[r2SCANh] Co5HgO42Si12Sr12 (space group P1, #1): calculated band gap = 3.17 eV